Calculated properties

Crystal, Symmetry, Case, Method, Remark, Result, lab value
Li2ZnSiS4, "I-4, no. 82", -, PET-MAD-S 1.6 (machine-learned potential), -, VRH shear modulus G 22.70 GPa; polycrystalline Young's modulus (Hill) 58.65 GPa; elastic stiffness c11 66.84 GPa; elastic stiffness c12 30.85 GPa; elastic stiffness c13 40.59 GPa; elastic stiffness c33 65.51 GPa, -
Bi2CN2O2, "P-3m1, no. 164", +2.4% biaxial strain parallel to (10-10), PBEsol, -, ΔE vs. the undeformed cell 7.708 meV per atom; average of the two in-plane principal stresses (tension taken as positive) 3.418 GPa, -
HgTl2PbBr4, "C2/m, no. 12", -, PBEsol, -, enthalpy of formation -0.81 eV/atom, -
GaAl4AsSb4, "R3m, no. 160", -, PET-OMAD-S (machine-learned potential), -, VRH shear modulus G 28.93 GPa; polycrystalline Young's modulus (Hill) 73.27 GPa; elastic stiffness c11 94.97 GPa; elastic stiffness c12 31.84 GPa; elastic stiffness c13 28.23 GPa; elastic stiffness c33 103.5 GPa, -
RbCaRhF6, F-43m, -, GW (G0W0 from r2SCAN), -, "calculated direct gap E_g,dir 6.128 eV", -
Co5CuAl4, "P4/mmm, no. 123", under an applied pressure of 10 GPa, PBEsol+DMFT, -, calculated energy gap 0.00 eV, -
Ta2Rh2GaAl, "P-6m2, no. 187", -, HSE06, -, calculated energy gap 0.00 eV, -
RuO2, C2/m, +1% biaxial strain in the (001) plane, r2SCAN, -, DOS within ~0.2 eV of E_F 0.513 states/eV per atom; ΔE vs. the undeformed cell 1.546 meV per atom; average of the two in-plane principal stresses (tension taken as positive) 2.356 GPa, -
La2CoAg, "P21/m, no. 11", -, r2SCAN, -, cell parameter a 5.872 Å; cell parameter along the b axis 4.544 Å; c 8.114 Å; mass density 7.277 g/cm^3; average nearest-neighbor distance ⟨d_NN⟩ 2.745 Å; lattice parameter β (conventional cell) 110.4 °, -
Ta2FeSi2, "P4/mbm, no. 127", -, PBEsol, -, cell volume per atom 14.1 Å^3/atom, -
Pb3MoO6, C2/m, "-3% biaxial strain in the (001) plane, other dimensions held", PBEsol, -, onset of the high-absorption region (α ≥ 10/μm) 1.747 eV; R at 589 nm 35.87 %; n at 589 nm 3.749; imaginary part of the refractive index at 589 nm 0.912; n at 193 nm 2.093; imaginary part of the refractive index at 193 nm 1.411, -
carbon ditelluride, "Pbcn, no. 60", under an applied pressure of 1 GPa, r2SCAN+D3(BJ), -, conduction-band effective mass 0.54 mₑ, -
Ba2InGaO5, "Cm, no. 8", -, mBJ, -, hole eff. mass (directional harmonic avg.) 3.829 mₑ, -
ordered Ga0.8Al0.2P, "R3m, no. 160", +2.4% biaxial strain parallel to (0001), GFN1-xTB (tight binding), -, cell volume per atom 23.1 Å^3/atom, -
ordered Cs0.5Na0.5O, "C2/c, no. 15", -, LAK, -, conduction-band effective mass 0.74 mₑ, -
LaSeCl, Pmmn, -, rev-vdW-DF2, -, cell volume per atom 29.2 Å^3/atom, -
Al2Ga2S5Se, C2, -1.5% biaxial strain in the (001) plane, Hartree-Fock, -, calculated energy gap 8.12 eV, -
Au5Al2, C2/c, -, r2SCAN, -, mass density 14.56 g/cm^3; average nearest-neighbor distance ⟨d_NN⟩ 2.640 Å; cell parameter a 12.59 Å; cell parameter along the b axis 5.156 Å; c 7.318 Å; lattice parameter β (conventional cell) 93.84 °, Au5Al2 (orthorhombic): density = 14.9 g/cm³
Rh5Co, P-3m1, -, vdW-DF-cx, -, calculated energy gap 0.00 eV, -
CrAu2Ni, "I-4m2, no. 119", -, TASK, -, net spin moment 0.06 Bohr magnetons per atom, -
VPt4Se8Te2, "P3m1, no. 156", -, PET-OMat-S (machine-learned potential), doubtful: it includes the strain energy of another functional's geometry, enthalpy of formation -0.39 eV/atom, -
CoAu2Sn4, "C2/m, no. 12", -, PBEsol, -, cell volume per atom 21.1 Å^3/atom, -
CsRhS2, R3m, -, MACE-MPA-0 (machine-learned potential), -, enthalpy of formation -0.66 eV/atom, -
OF2, Pnma, -, HSEsol, -, calculated energy gap 5.24 eV, -